First-principles data

DFT (r2SCAN) gives DyRu₃B₂ (space group #191) (remark: 4f moments left out) a net magnetic moment μ of 0.00 μB per atom.